* molybdenum in Im-3m, (100) cleavage through a layer of substitutional Ca on Mo sites, 2.52 Ca per nm² or 1 per 4 primitive cells of the plane, neutral cell, cut between atomic planes 1.58 Å apart, with Ca on the relaxed surface after cleaving: r2SCAN (remark: r2SCAN probably overstates the clean faces' magnetism) work function (of the face with Ca) 3.16 eV
* molybdenum disilicide, (3 3 -2) facet, C11b structure, unreconstructed, vicinal to (110), third lowest-energy edge termination in PBEsol at midway chemical potentials, whose least coordinated atom is Mo with 5 neighbours, with 1 fewer Si atom per period than the crystal and its terraces would have: RPBE on rescaled PBEsol geometries (remark: not checked against measurements) work function 3.65 eV
* rhodium in Fm-3m, (111) cleavage with H occupying interstitial sites on the fracture plane, 15.99 H per nm² or 1 per primitive cell of the plane, neutral cell, cut between atomic planes 2.19 Å apart, with H on the relaxed surface after cleaving: r2SCAN work function (of the face with H) 5.25 eV
* Y in P63/mmc, (10-10) surface, 16.0 Å slab, relaxed in the 1×1 cell, cut between atomic planes 2.13 Å apart: r2SCAN (remark: a lower, probably false magnetic state was set aside) work function 3.40 eV [observed: Y (hcp, P63/mmc): work function = 3.1 eV (polycrystal)]
* nickel(775) surface in Fm-3m, unreconstructed, vicinal to (111): r²SCAN+rVV10 on rescaled PBEsol geometries (remark: not checked against measurements) work function 4.77 eV [observed: Ni (Fm-3m): work function = 5.04 eV]
* tungsten disilicide, (4 3 -1) facet, C11b structure, unreconstructed, vicinal to (110), second lowest-energy edge termination in PBEsol at midway chemical potentials, whose least coordinated atom is Si with 5 neighbours, with 1 more Si atom per period than the crystal and its terraces would have: r²SCAN+rVV10 on rescaled PBEsol geometries (remark: not checked against measurements) work function 4.66 eV
* titanium(11-27) surface in P63/mmc, unreconstructed, vicinal to (0001): PBEsol (remark: not checked against measurements) work function 3.61 eV [observed: Ti (hcp, P63/mmc): work function = 4.17 eV (298.15 K)]
* zirconium trialuminide(100) surface in I4/mmm, D023 structure, 16.0 Å slab, relaxed in the 1×1 cell, cut between atomic planes 2.00 Å apart, with Zr and Al outermost on both sides: r2SCAN work function 4.30 eV [observed: ZrAl3 (phase not stated): work function = 3.31 eV (1400 K, approximate)]
* cobalt in Fm-3m, (7 -1 1) facet, unreconstructed, vicinal to (100): LDA on rescaled PBEsol geometries (remark: not checked against measurements) work function 4.98 eV
* tantalum nitride in P-6m2, (10-10) cleavage through a layer of substitutional S on N sites, WC-type structure, 2.95 S per nm² or 1 per 4 primitive cells of the plane, neutral cell, cut between atomic planes 1.70 Å apart, with N outermost on one side and Ta on the other, with S on the relaxed surface after cleaving: r2SCAN (remark: r2SCAN probably overstates the clean faces' magnetism; the clean faces are a reconstruction, which may need heat to form) work function (of the face with S, on the side cut with N outermost) 4.68 eV
* Rh2Si(100) surface in Pnma, Co2Si-type structure, axes b < a < c, 16.4 Å slab, relaxed in the 1×1 cell, cut between atomic planes 0.72 Å apart, with Rh outermost on both sides: r2SCAN work function (the lower of its 2 distinct values) 4.27 eV, work function (the higher of its 2 distinct values) 4.66 eV